First-principles data

At the HISS level, a Si dangling bond with mixed back-bonding (two C, one N) near nitrided-SiO$_2$-covered 4H-SiC(11-20) (0.6 Å into the 4H-SiC from interface 2, total charge +1, reaction: Si-H + H on an anion → bare Si + H2) (remark: one path at one site in one model; the reactants have a lower arrangement; the same calculation in HSE06 missed its lab check) shows an energy of the initial state relative to the neutral dangling bond alone, H2 in the gas and a hole at the valence edge of 4H-SiC of -2.21 eV.